Relaxed structures from a DFT study of Be on Ga's site at the Ga core of the 30° Shockley partial in GaSb (F-43m)

They can include metastable forms and reference structures, such as a clean host or a free molecule. Learned potentials proposed many of the starting structures, and made any amorphous part.

The defect in the dipole's cell (BeGa287Sb288, charge -1), relaxed in r2SCAN:
576
Lattice="23.1983 -21.2788 1.0439 21.9976 21.2788 -0.9209 0 0 17.3492" pbc="T T T"
Sb 13.516 10.185 -0.388
Ga 31.085 11.048 -0.303
Sb 18.608 6.639 -0.197
Sb 26.138 6.62 -0.162
Ga 21.121 7.511 -0.162
Ga 28.637 7.494 -0.214
Sb 28.598 10.147 -0.225
Sb 21.09 10.167 -0.176
Ga 23.599 11.044 -0.17
Ga 16.044 11.059 -0.248
Sb 16.069 13.723 -0.218
Ga 26.097 14.585 -0.163
Sb 23.72 3.085 -0.075
Ga 18.676 3.985 -0.126
Ga 26.22 3.967 -0.095
Sb 23.596 13.701 -0.132
Ga 18.594 14.599 -0.143
Sb 26.122 17.242 -0.084
Sb 18.657 17.257 -0.054
Ga 21.18 18.155 -0.026
Sb 14.019 -0.483 0.149
Ga 23.833 0.432 0.054
Ga 16.462 0.45 0.058
Ga 14.037 -3.146 0.305
Ga 29.066 -3.089 0.263
Sb 31.691 -7.497 0.433
Sb 34.225 -3.867 0.435
Ga 11.611 -6.834 0.503
Ga 34.209 -6.552 0.534
Sb 11.629 -4.218 0.51
Sb 9.083 -7.595 0.644
Ga 6.61 -3.134 0.773
Ga 36.77 -3.015 0.93
Sb 6.651 -0.454 0.935
Ga 4.214 0.48 1.047
Sb 44.594 -0.457 1.182
Ga 42.117 0.448 1.248
Sb 4.565 3.122 1.305
Sb 36.917 -0.37 1.404
Ga 7.12 3.991 1.374
Sb 7.178 6.653 1.478
Ga 37.252 4.043 1.635
Sb 37.346 6.685 1.67
Ga 9.715 7.505 1.691
Sb 12.361 3.046 1.831
Ga 32.395 7.53 1.847
Sb 32.348 10.175 1.835
Ga 12.255 11.106 1.752
Ga 14.868 3.978 1.948
Sb 14.812 6.639 1.862
Sb 29.903 6.624 1.937
Sb 17.313 10.179 1.935
Sb 10.368 -0.676 2.005
Sb 34.754 3.311 1.969
Ga 29.989 3.964 2.048
Sb 22.379 6.624 2.016
Ga 17.332 7.52 1.956
Ga 24.884 7.499 2.008
Sb 24.848 10.154 1.995
Ga 27.349 11.03 1.953
Ga 19.831 11.054 1.99
Sb 19.842 13.713 2.029
Sb 27.335 13.683 1.985
Ga 22.354 14.596 2.047
Sb 32.525 -0.414 2.142
Sb 19.946 3.092 2.067
Sb 27.49 3.091 2.074
Ga 22.451 3.97 2.079
Sb 22.402 17.253 2.136
Ga 24.909 18.15 2.113
Sb 25.137 -0.452 2.212
Ga 20.098 0.443 2.242
Ga 27.631 0.439 2.173
Ga 22.759 -17.266 2.348
Sb 17.61 -0.45 2.288
Ga 12.736 0.438 2.262
Sb 20.256 -18.165 2.383
Sb 22.829 -14.61 2.43
Ga 25.339 -13.724 2.44
Ga 22.827 -6.64 2.44
Sb 22.771 -3.986 2.37
Ga 17.753 -3.104 2.396
Ga 25.274 -3.103 2.374
Ga 17.833 -13.714 2.496
Sb 17.848 -11.063 2.523
Sb 25.366 -11.065 2.472
Ga 20.344 -10.179 2.474
Ga 27.881 -10.182 2.519
Sb 20.327 -7.525 2.456
Sb 27.877 -7.523 2.492
Ga 15.312 -6.666 2.537
Sb 15.273 -4.01 2.483
Sb 30.356 -3.969 2.475
Ga 32.862 -3.029 2.528
Ga 30.392 -6.628 2.574
Ga 10.338 -3.266 2.615
Sb 32.941 -11.093 2.684
Ga 12.847 -10.232 2.667
Sb 12.835 -7.587 2.696
Sb 35.476 -7.493 2.739
Ga 34.805 0.76 2.663
Ga 7.83 -6.72 2.828
Sb 7.843 -4.075 2.887
Ga 38.008 -6.642 2.982
Ga 8.112 0.452 2.994
Sb 38.06 -3.98 3.071
Ga 40.61 -3.12 3.167
Sb 3.05 -0.459 3.22
Ga 0.576 0.456 3.286
Sb 40.879 -0.467 3.399
Ga 38.412 0.409 3.5
Sb 8.432 3.069 3.529
Sb 38.524 3.097 3.734
Ga 36.052 7.52 3.849
Ga 10.998 3.887 3.922
Sb 10.995 6.578 3.892
Sb 13.517 10.185 3.95
Be 33.608 4.175 3.988
Sb 33.589 6.589 3.978
Ga 13.515 7.506 4.004
Ga 31.103 11.043 4.021
Sb 18.601 6.632 4.142
Ga 28.652 7.504 4.111
Sb 28.605 10.158 4.109
Ga 16.04 11.067 4.09
Sb 16.059 13.734 4.122
Sb 16.153 3.092 4.161
Sb 31.361 3.159 4.157
Ga 18.669 3.975 4.215
Ga 26.216 3.965 4.23
Sb 26.151 6.621 4.171
Ga 21.115 7.508 4.176
Sb 21.09 10.165 4.16
Ga 23.6 11.046 4.167
Sb 23.607 13.705 4.202
Ga 18.585 14.601 4.201
Ga 26.112 14.591 4.172
Sb 26.159 17.252 4.249
Ga 31.289 0.487 4.31
Sb 23.721 3.087 4.257
Sb 18.638 17.258 4.296
Ga 21.158 18.153 4.318
Sb 21.395 -0.451 4.396
Sb 28.831 -0.434 4.392
Ga 16.294 0.446 4.427
Ga 23.883 0.436 4.372
Sb 23.994 -18.159 4.511
Ga 26.516 -17.26 4.526
Ga 21.508 -3.104 4.528
Sb 13.793 -0.477 4.544
Ga 19.006 -17.273 4.57
Sb 19.078 -14.614 4.644
Sb 26.592 -14.603 4.613
Ga 21.575 -13.725 4.607
Sb 21.596 -11.067 4.639
Ga 24.102 -10.18 4.637
Sb 24.089 -7.524 4.618
Ga 19.069 -6.65 4.626
Ga 26.6 -6.641 4.645
Sb 19.017 -3.996 4.561
Sb 26.551 -3.985 4.565
Ga 14.01 -3.127 4.646
Ga 29.058 -3.08 4.606
Ga 29.116 -13.721 4.679
Sb 29.155 -11.057 4.702
Ga 16.588 -10.198 4.702
Sb 16.577 -7.545 4.69
Sb 14.107 -11.118 4.796
Ga 31.68 -10.171 4.824
Sb 31.697 -7.494 4.768
Ga 11.549 -6.657 4.848
Sb 34.244 -3.868 4.766
Ga 34.217 -6.552 4.867
Sb 11.524 -3.985 4.862
Sb 9.075 -7.584 4.978
Ga 6.671 -3.146 5.104
Ga 36.811 -3.059 5.245
Sb 6.917 -0.478 5.211
Ga 34.895 0.749 5.175
Ga 4.417 0.453 5.337
Sb 44.506 -0.457 5.553
Ga 42.027 0.451 5.632
Sb 4.593 3.111 5.631
Sb 37.168 -0.442 5.687
Ga 7.135 3.983 5.693
Sb 7.19 6.648 5.802
Sb 34.783 3.288 5.929
Ga 37.284 4.045 5.913
Sb 37.357 6.687 5.982
Ga 9.722 7.505 6.021
Ga 32.388 7.538 6.129
Ga 12.255 11.107 6.089
Sb 12.321 3.028 6.187
Sb 14.799 6.622 6.205
Sb 32.346 10.181 6.177
Ga 14.848 3.955 6.293
Ga 29.98 3.969 6.261
Sb 22.382 6.624 6.35
Sb 29.899 6.629 6.274
Ga 17.322 7.51 6.294
Ga 24.887 7.498 6.336
Sb 17.309 10.172 6.268
Sb 24.847 10.153 6.33
Ga 19.829 11.048 6.326
Ga 27.348 11.026 6.288
Sb 27.33 13.677 6.329
Sb 32.751 -0.358 6.406
Sb 19.952 3.093 6.402
Sb 27.483 3.092 6.399
Ga 22.455 3.97 6.414
Sb 19.846 13.706 6.361
Ga 22.358 14.594 6.379
Ga 24.919 18.156 6.436
Ga 20.125 0.443 6.538
Ga 27.582 0.439 6.546
Sb 22.412 17.252 6.461
Sb 17.645 -0.454 6.559
Sb 25.102 -0.454 6.576
Sb 20.239 -18.163 6.724
Ga 22.747 -17.265 6.691
Sb 22.768 -3.988 6.712
Ga 17.756 -3.108 6.719
Ga 25.269 -3.105 6.713
Sb 22.823 -14.608 6.769
Ga 17.841 -13.71 6.826
Ga 25.333 -13.716 6.78
Sb 25.367 -11.058 6.809
Ga 20.346 -10.177 6.813
Sb 20.324 -7.524 6.799
Sb 27.887 -7.512 6.828
Ga 22.825 -6.641 6.78
Sb 15.276 -4.015 6.801
Sb 30.38 -3.948 6.805
Ga 32.891 -2.99 6.848
Ga 12.568 0.422 6.763
Sb 17.85 -11.06 6.86
Ga 27.884 -10.174 6.858
Ga 15.318 -6.67 6.86
Ga 30.406 -6.613 6.906
Sb 32.943 -11.094 7.02
Ga 12.847 -10.235 6.958
Sb 12.839 -7.592 6.958
Sb 35.471 -7.493 7.079
Ga 10.308 -3.261 7.141
Ga 7.824 -6.731 7.171
Ga 38.001 -6.639 7.332
Sb 7.819 -4.09 7.261
Sb 38.042 -3.976 7.435
Ga 40.587 -3.11 7.518
Sb 3.106 -0.452 7.48
Ga 7.939 0.479 7.5
Ga 0.629 0.457 7.562
Sb 10.291 -0.668 7.753
Sb 40.764 -0.448 7.796
Ga 38.274 0.486 7.938
Sb 8.392 3.092 7.886
Sb 38.485 3.144 8.072
Ga 33.673 3.985 8.239
Sb 10.984 6.585 8.234
Ga 36.102 7.551 8.171
Ga 10.976 3.899 8.272
Sb 33.621 6.65 8.292
Ga 13.509 7.507 8.342
Sb 13.516 10.185 8.286
Ga 28.638 7.494 8.443
Sb 28.599 10.147 8.446
Ga 31.086 11.047 8.351
Ga 16.044 11.059 8.426
Ga 31.412 0.489 8.549
Sb 16.172 3.089 8.496
Sb 31.19 3.129 8.472
Ga 18.676 3.985 8.548
Sb 18.608 6.639 8.477
Sb 26.139 6.621 8.509
Ga 21.121 7.511 8.512
Sb 21.09 10.167 8.498
Ga 23.599 11.044 8.503
Sb 16.07 13.723 8.454
Sb 23.596 13.702 8.542
Ga 18.594 14.598 8.531
Ga 26.097 14.585 8.51
Sb 23.721 3.085 8.594
Ga 26.22 3.967 8.56
Sb 26.121 17.242 8.59
Sb 18.658 17.256 8.619
Ga 21.18 18.154 8.648
Sb 21.342 -0.449 8.747
Sb 28.918 -0.44 8.687
Ga 23.833 0.432 8.725
Ga 16.462 0.45 8.732
Sb 24.006 -18.16 8.838
Sb 14.019 -0.482 8.824
Ga 18.995 -17.271 8.91
Ga 26.527 -17.263 8.851
Sb 26.598 -14.605 8.941
Ga 21.572 -13.726 8.947
Sb 19.003 -3.989 8.901
Sb 26.556 -3.983 8.9
Ga 21.497 -3.102 8.866
Ga 29.067 -3.088 8.936
Sb 19.071 -14.612 8.982
Ga 29.124 -13.732 9.009
Sb 21.598 -11.067 8.976
Sb 29.156 -11.065 9.036
Ga 16.587 -10.191 9.038
Ga 24.104 -10.18 8.976
Sb 16.565 -7.537 9.031
Sb 24.095 -7.523 8.954
Ga 19.058 -6.644 8.966
Ga 26.605 -6.639 8.98
Ga 14.037 -3.146 8.979
Sb 14.093 -11.075 9.13
Sb 31.691 -7.497 9.106
Sb 34.226 -3.87 9.104
Ga 31.679 -10.175 9.16
Ga 11.611 -6.834 9.175
Ga 34.21 -6.554 9.208
Sb 11.629 -4.218 9.184
Sb 9.083 -7.595 9.313
Ga 6.61 -3.134 9.448
Ga 36.773 -3.031 9.604
Sb 6.65 -0.454 9.609
Ga 4.214 0.48 9.721
Sb 44.596 -0.457 9.856
Ga 42.119 0.447 9.92
Sb 4.564 3.122 9.98
Ga 7.119 3.99 10.049
Sb 36.932 -0.388 10.08
Sb 7.178 6.653 10.152
Ga 37.31 4.049 10.295
Sb 37.349 6.689 10.329
Ga 9.715 7.505 10.365
Ga 12.255 11.103 10.427
Sb 12.361 3.046 10.505
Sb 34.824 3.22 10.483
Sb 14.812 6.639 10.537
Ga 32.372 7.552 10.463
Sb 32.344 10.193 10.5
Ga 14.868 3.978 10.623
Sb 29.894 6.631 10.609
Ga 17.332 7.52 10.631
Sb 17.313 10.18 10.609
Ga 27.349 11.031 10.623
Sb 10.368 -0.676 10.68
Sb 19.948 3.093 10.74
Sb 27.473 3.089 10.739
Ga 29.962 3.974 10.67
Sb 22.38 6.624 10.689
Ga 24.884 7.5 10.679
Sb 24.848 10.155 10.668
Ga 19.831 11.054 10.665
Sb 19.842 13.712 10.703
Sb 27.336 13.683 10.659
Ga 22.354 14.595 10.722
Sb 32.519 -0.431 10.804
Ga 27.628 0.435 10.841
Ga 22.453 3.97 10.75
Sb 22.402 17.253 10.81
Ga 24.91 18.15 10.788
Sb 25.135 -0.453 10.885
Ga 12.736 0.438 10.937
Ga 20.099 0.444 10.916
Ga 22.755 -17.267 11.021
Sb 22.77 -3.986 11.044
Ga 25.273 -3.104 11.047
Sb 17.611 -0.449 10.963
Sb 20.251 -18.165 11.051
Sb 22.828 -14.611 11.103
Ga 25.339 -13.725 11.115
Sb 25.365 -11.066 11.146
Ga 20.346 -10.179 11.147
Sb 20.327 -7.525 11.13
Ga 22.828 -6.641 11.113
Sb 30.353 -3.975 11.149
Ga 17.754 -3.103 11.069
Ga 17.841 -13.714 11.168
Sb 17.849 -11.062 11.195
Ga 27.88 -10.184 11.193
Sb 27.876 -7.525 11.166
Ga 15.313 -6.665 11.21
Ga 30.391 -6.633 11.248
Sb 15.273 -4.009 11.157
Ga 32.864 -3.045 11.202
Ga 12.851 -10.229 11.333
Ga 10.339 -3.266 11.29
Ga 34.809 0.714 11.336
Sb 32.94 -11.094 11.358
Sb 12.835 -7.585 11.368
Sb 35.476 -7.496 11.413
Ga 7.831 -6.722 11.499
Sb 7.844 -4.077 11.561
Ga 38.01 -6.649 11.657
Sb 38.064 -3.989 11.745
Ga 8.112 0.452 11.668
Ga 40.613 -3.125 11.842
Sb 3.05 -0.459 11.895
Ga 0.576 0.455 11.961
Sb 40.888 -0.471 12.074
Ga 38.419 0.395 12.177
Sb 8.431 3.069 12.204
Sb 38.534 3.085 12.409
Ga 36.112 7.55 12.522
Ga 10.998 3.887 12.597
Sb 10.995 6.578 12.567
Sb 13.517 10.184 12.625
Ga 33.633 4.163 12.66
Sb 33.59 6.772 12.653
Ga 13.515 7.505 12.679
Ga 31.1 11.046 12.696
Sb 16.154 3.092 12.835
Sb 31.212 3.092 12.832
Sb 18.602 6.632 12.816
Sb 26.148 6.622 12.845
Ga 28.645 7.509 12.786
Sb 21.091 10.165 12.835
Sb 28.603 10.162 12.784
Ga 23.601 11.046 12.841
Ga 16.041 11.065 12.766
Sb 16.059 13.732 12.799
Ga 26.113 14.591 12.847
Sb 23.72 3.087 12.931
Ga 18.671 3.975 12.89
Ga 26.215 3.967 12.905
Ga 21.116 7.508 12.851
Sb 23.607 13.705 12.877
Ga 18.585 14.599 12.876
Sb 26.159 17.251 12.924
Ga 23.883 0.436 13.047
Ga 31.282 0.412 12.987
Sb 18.638 17.257 12.972
Ga 21.158 18.153 12.994
Sb 28.809 -0.453 13.067
Sb 21.396 -0.449 13.07
Ga 16.295 0.446 13.102
Sb 23.99 -18.16 13.185
Ga 19.015 -17.275 13.245
Ga 26.513 -17.261 13.2
Sb 19.018 -3.992 13.236
Sb 26.544 -3.994 13.24
Ga 21.509 -3.102 13.203
Sb 13.793 -0.476 13.218
Sb 19.078 -14.616 13.318
Sb 26.591 -14.604 13.288
Ga 21.577 -13.726 13.282
Sb 21.595 -11.068 13.313
Ga 24.101 -10.183 13.311
Sb 24.086 -7.527 13.292
Ga 19.074 -6.646 13.301
Ga 26.597 -6.648 13.319
Ga 14.01 -3.127 13.32
Ga 29.051 -3.097 13.281
Ga 29.115 -13.723 13.354
Sb 29.154 -11.058 13.376
Ga 16.602 -10.186 13.376
Sb 16.582 -7.536 13.365
Sb 31.697 -7.497 13.443
Sb 34.245 -3.875 13.442
Sb 14.118 -11.093 13.47
Ga 31.68 -10.174 13.499
Ga 11.549 -6.657 13.523
Ga 34.218 -6.559 13.542
Sb 11.524 -3.985 13.536
Sb 9.075 -7.582 13.653
Ga 6.671 -3.148 13.779
Ga 34.9 0.708 13.849
Ga 36.816 -3.075 13.92
Sb 6.917 -0.479 13.886
Ga 4.417 0.452 14.012
Sb 44.508 -0.457 14.228
Ga 42.029 0.45 14.31
Sb 4.592 3.111 14.305
Sb 37.183 -0.459 14.365
Ga 7.135 3.982 14.367
Sb 7.189 6.648 14.477
Ga 37.339 4.053 14.597
Sb 37.359 6.692 14.671
Ga 9.722 7.504 14.696
Sb 34.869 3.199 14.765
Ga 12.255 11.106 14.765
Sb 12.322 3.028 14.862
Sb 14.8 6.622 14.88
Ga 32.364 7.562 14.865
Sb 17.31 10.171 14.944
Sb 32.342 10.201 14.862
Ga 14.848 3.955 14.968
Ga 29.953 3.978 14.988
Sb 22.382 6.624 15.025
Sb 29.886 6.634 14.952
Ga 17.323 7.509 14.969
Ga 24.887 7.498 15.015
Sb 24.847 10.152 15.006
Ga 19.83 11.047 15.001
Ga 27.348 11.026 14.967
Sb 19.846 13.706 15.036
Sb 27.33 13.678 15.005
Sb 32.748 -0.372 15.091
Sb 19.954 3.093 15.078
Sb 27.465 3.088 15.084
Ga 22.457 3.97 15.091
Ga 22.358 14.594 15.054
Sb 22.412 17.252 15.136
Ga 24.919 18.156 15.111
Sb 17.645 -0.454 15.233
Ga 20.126 0.443 15.213
Ga 27.578 0.435 15.228
Sb 25.098 -0.456 15.252
Sb 20.236 -18.164 15.405
Ga 22.746 -17.266 15.368
Sb 22.822 -14.609 15.445
Sb 22.766 -3.989 15.387
Ga 17.756 -3.107 15.394
Ga 25.268 -3.107 15.389
Ga 12.569 0.422 15.438
Ga 17.848 -13.71 15.503
Ga 25.332 -13.717 15.455
Sb 17.851 -11.06 15.537
Sb 25.366 -11.059 15.484
Ga 20.347 -10.178 15.489
Ga 27.883 -10.175 15.533
Sb 20.324 -7.524 15.475
Sb 27.885 -7.514 15.503
Ga 15.319 -6.668 15.536
Ga 22.825 -6.643 15.456
Sb 15.276 -4.014 15.477
Sb 30.376 -3.953 15.482
Ga 32.892 -3.006 15.526
Ga 12.851 -10.232 15.64
Sb 12.839 -7.59 15.634
Ga 30.405 -6.617 15.582
Sb 32.942 -11.094 15.695
Sb 35.471 -7.494 15.756
Ga 7.825 -6.734 15.849
Ga 10.308 -3.262 15.816
Sb 7.82 -4.092 15.936
Ga 38.001 -6.641 16.009
Sb 38.041 -3.978 16.116
Ga 40.586 -3.111 16.194
Sb 3.106 -0.452 16.155
Ga 0.629 0.456 16.238
Ga 7.939 0.478 16.174
Sb 10.291 -0.669 16.427
Sb 40.763 -0.448 16.471
Ga 38.275 0.488 16.621
Sb 8.392 3.092 16.56
Sb 38.487 3.145 16.777
Ga 10.976 3.899 16.946
Sb 10.984 6.585 16.909
Ga 36.102 7.551 16.866
Ga 33.676 3.985 17.03
Sb 33.621 6.65 16.99
Ga 13.509 7.507 17.017
Ga 31.412 0.487 17.239
Sb 16.172 3.089 17.171
Sb 31.189 3.128 17.17
Sb 21.342 -0.45 17.422
Sb 28.917 -0.441 17.366
Sb 24.007 -18.16 17.513
Ga 26.528 -17.263 17.525
Ga 21.496 -3.102 17.542
Ga 18.997 -17.27 17.597
Sb 26.598 -14.605 17.616
Ga 21.572 -13.725 17.623
Sb 24.094 -7.523 17.629
Ga 19.058 -6.644 17.641
Sb 19.003 -3.989 17.576
Sb 26.555 -3.983 17.575
Sb 19.072 -14.612 17.663
Ga 29.124 -13.732 17.684
Sb 21.598 -11.067 17.652
Sb 29.156 -11.065 17.711
Ga 16.587 -10.191 17.716
Ga 24.104 -10.18 17.651
Sb 16.565 -7.537 17.706
Ga 26.605 -6.64 17.655
Sb 14.093 -11.075 17.811
Ga 31.679 -10.174 17.835
